Calculated properties

fluorinated monoclinic HfO2(001), with 7.6 bridging F per nm², surface F atom (bonded to 2 Hf, and to Hf of the adsorbate; 0.1 Å above the adsorbate-free surface's top heavy atom) beside intact adsorbed Hf(NMe2)4, coverage 0.95 per nm² | PBEsol ΔSCF on r2SCAN+rVV10 geometries (remark: its lab check passed, but had no case like this; one of several forms of this termination; the surface is metastable, as it has a lower form) | F 1s core ionization energy (relative to the vacuum level of the surface with no adsorbate, calibrated using one experimental peak) 691.27 eV
monoclinic ZrO2(-111) hydroxylated to 4.5 bridged OH groups/nm², F atom (bonded to S; one of 5 alike) of intact adsorbed SF6, coverage 0.75 per nm² | PBEsol ΔSCF on r2SCAN+rVV10 geometries (remark: its lab check passed, but had no case like this; less sure, as electrons probably drifted into a level that the hole pulls down) | F 1s core ionization energy (relative to the vacuum level of the surface with no adsorbate, calibrated using one experimental peak) 693.51 eV